RPBE + harmonic transition-state theory on rescaled r²SCAN geometries and vibrations run on niobium disilicide (No. 180), O interstitial migration, in the fastest direction, within the (001) plane, under 1 bar each of H2O and H2, as if the solution stayed dilute and no compound formed (remark: not checked against measurements; reaching this path from the most stable site may cost more) finished: base-10 logarithm of the permeability in atoms per meter per second at 100 °C = -17.4, base-10 logarithm of the permeability in atoms per meter per second at 400 °C = -1.0, base-10 logarithm of the permeability in atoms per meter per second at 800 °C = 7.0
r²SCAN+rVV10 run on CO adsorbed on a β-Si3N4(10-10) surface terminated with 4.5 NH2 nm⁻² and 4.5 NH nm⁻², coverage 0.76 per nm², intact finished: net Bader charge of the adsorbate = -0.02 e, VL shift upon adsorption = 0.02 eV
r²SCAN+rVV10 run on a bilayer of HfSSe (Se-Hf-S from the bottom) on ZrS2 with its upper layer shifted 5/6 of the cell's long diagonal from AbC CaB stacking, sites lettered from the bottom, anions in capitals, strained to a common lattice, AbC AbC is at 1/3 (remark: not checked against measurements) finished: energy difference ΔE from the AbC AbC configuration = 52.75 meV per unit cell, interlayer spacing d (between the facing atomic planes) = 3.437 Å, electrostatic potential difference (vacuum above minus vacuum below) = 89.8 mV
GGA-PBEsol run on ruthenium aluminide (No. 221), atomic oxygen adsorbed on the (110) surface, unreconstructed, with the step along [1-11], on the vicinal (5 4 -1) surface with terraces 10.9 Å wide, one O per 10.3 Å of step, with O at the step, bonded to 1 Al of the terrace, 1 Ru of the terrace and 1 Ru of the step's edge (remark: not checked against measurements; on a coarse k-mesh; may be a saddle) finished: E − E(most stable step site) = 0.26 eV
r²SCAN run on rhombohedral InGaZnO4 (R3m) with V substituting for 11.1% of the In (1.4×10²¹ dopants per cm³), crystal with Ga and Zn in separate layers, periodic array of neutral dopants, at the undoped r2SCAN lattice, site symmetry m, no spin-orbit coupling (remark: not checked against measurements; another form is close in energy, and other methods may prefer it; the relaxation didn't fully converge) finished: calculated average position of the spin-majority impurity-derived gap band with respect to the valence band top = 1.54 eV, calculated lowest energy of the dopant-induced majority-spin band in the gap, referenced to the top of the valence band = 1.47 eV, calculated energy above E_v of the top of the majority-spin impurity band in the band gap = 1.61 eV, fractional occupation of the majority-spin impurity band in the band gap = 100 %, V character of the majority-spin in-gap impurity band = 86 %, total projected weight on V's neighbors of the in-gap impurity states in the majority spin channel = 7 %
r²SCAN-D4/SMD//B3LYP-D4 with no outer waters run on displacement of 4 H2O from [Zn(H2O)6]²⁺(aq) by C6H12NO4⁻(aq) to form [Zn(C6H12NO4)(H2O)2]⁺(aq), ligand, in any protonation state: bicinate (remark: the same calculation in ωB97M-V/SMD missed its lab check; the method's mean absolute error on like measurements is 10.1 log units) finished: log10 of the stability constant at 25 °C = 15.7
r²SCAN on r²SCAN+rVV10 geometries run on hydroxylated m-HfO2(-111) with terminal and bridging OH coverages of 2.3 and 2.3 nm⁻², C atom (bonded to 3 H and C; one of 6 alike) of intact adsorbed 2,2,6,6-tetramethyl-3,5-heptanedione (enol), coverage 0.57 per nm² (remark: at best metastable, as a reacted form is lower) finished: initial-state Bader charge of C (no core hole) = 0.02 e, net Bader charge of the core-ionized carbon atom, core-hole charge included = -1.09 e, increase in the adsorbate's Bader electron population with the core hole (an overestimate of the charge transfer) = 0.08, spread of initial-state C 1s binding-energy shifts over like sites (maximum minus minimum) = 0.42 eV
optB88-vdW//rev-vdW-DF2 run on the reaction SiH3CH3* → CH3* + SiH3* on Co/Si-terminated CoSi2(110) (remark: the same calculation in rev-vdW-DF2 missed its lab check; it probably has a faster way to split; only an estimate, as no saddle converged) finished: activation energy from the adsorbed reactant = 0.71 eV, apparent activation barrier, referenced to the gas-phase reactant = 0.35 eV